Computed values

orthorhombic KCNS (010) surface, 13.1 Å thick layer / HSE06@PBE / electron affinity: 1.3 eV